r2SCAN on HSE06 geometries gives the Y_Zr-Al_Zr complex in baddeleyite (ZrO2) (charge -1, spin 1/2, about C1 symmetry, nucleus: Zr with 7 O at 2.08 to 2.22 Å, 3.2 Å from the atom with the most spin) (remark: this charge is never the stable one; the isotropic part lacks core polarization; in a test radical the isotropic part was over 25% off the all-electron value) an axial ⁹¹Zr hyperfine coupling b (A∥ = a + 2b) of 0.25 MHz.